Computed values

With DFT (r2SCAN), we obtain for Pb2ScNbO6 in P4/mmm, No. 123 (remark: doubtful) an electron effective mass of 0.47 mₑ. Calculations on K3RbSeTe in R3m, No. 160 with mBEEF yield a volume of 43.6 A^3/atom. Calculations on CuGeSb in P2_13, No. 198 with PBEsol+D3(BJ) yield a formation energy per atom of 0.11 eV per atom. Calculations on Ba6InGaO10 in I-42m (+1.5% biaxial strain in the (001) plane) with CHGNet 0.3.0 (machine-learned potential) (remark: without LO-TO splitting) yield a highest Γ-point phonon frequency of 540 1/cm. Calculations on Mg2Pd in P-3m1, No. 164 with MS1 yield a DOS near EF (about ±0.2 eV) of 0.352 states/eV per atom. Calculations on V4CrMn in P4/mmm, No. 123 with DFT (r2SCAN) yield a calculated band-gap energy of 0.00 eV. Calculations on YNi2P2 in P-3m1, No. 164 with hybrid DFT (HSE06) (remark: doubtful: it includes the strain energy of another functional's geometry) yield a formation energy per atom of -0.98 eV per atom. Calculations on SrSi2 in P6_3mc, No. 186 with PET-MAD-S 1.6 (machine-learned potential) (remark: without LO-TO splitting) yield a highest Γ-point phonon frequency of 408 1/cm. With DFT (r2SCAN), we obtain for Ca2As2O7 in P-1 a min. optical phonon freq. at Γ (imag. as negative) of 63.12 1/cm, an average electronic part of the relative permittivity of 3.121 and a mean long-wavelength refractive index of 1.766. With DFT (r2SCAN), we obtain for WSn3S6Te2 in P3m1, No. 156 a DOS near EF (about ±0.4 eV) of 0.198 states/eV per atom. With DFT (r2SCAN), we obtain for RbNaCdTe2 in I-4m2, No. 119 a lattice constant a of 4.755 Å, a unit cell dimension c of 15.56 Å, a calculated density of 4.493 g/cm3, a mean nearest-neighbour distance of 3.162 Å and an average distance d_avg from Rb to the 8 nearest atoms of 3.981 Å. Calculations on Al2PSb in Pmn21 (on the lattice of Ga2PSb) with DFT (r2SCAN) yield a mean nearest-neighbour distance of 2.436 Å and a mean bond length between the Al site and its 4 nearest neighbours of 2.513 Å.